Simulation summary

gas-phase reaction SnBr4 + H2S → SnBr3(SH) + HBr
functional: PBE0-D3(BJ)
magnitude of the transition state's imaginary frequency: 422 cm-1
S-H distance in the transition state (breaking bond): 1.593 Å
Sn-Br distance in the transition state (breaking bond): 2.905 Å
Br-H distance in the transition state (forming bond): 1.740 Å
Sn-S distance in the transition state (forming bond): 2.537 Å

gas-phase reaction AsEt3 + H2O → AsEt2(OH) + C2H6
functional: PBE0-D3(BJ)
magnitude of the transition state's imaginary frequency: 1428 cm-1
O-H distance in the transition state (breaking bond): 1.319 Å
As-C distance in the transition state (breaking bond): 2.521 Å
C-H distance in the transition state (forming bond): 1.305 Å
As-O distance in the transition state (forming bond): 2.222 Å

gas-phase reaction SiH2I2 → SiHI + HI
functional: PBE0-D3(BJ)
magnitude of the transition state's imaginary frequency: 432 cm-1
Si-H distance in the transition state (breaking bond): 2.419 Å
Si-I distance in the transition state (breaking bond): 3.191 Å
I-H distance in the transition state (forming bond): 1.634 Å

gas-phase reaction Ir(Me-amd)3 + H2O → Ir(OH)(Me-amd)2 + HMe-amd, Me-amd: N,N'-dimethylacetamidinato
functional: PBE0-D3(BJ)
magnitude of the transition state's imaginary frequency: 158 cm-1
O-H distance in the transition state (breaking bond): 1.000 Å
Ir-N distance in the transition state (breaking bond): 2.802 Å
N-H distance in the transition state (forming bond): 1.671 Å
Ir-O distance in the transition state (forming bond): 2.859 Å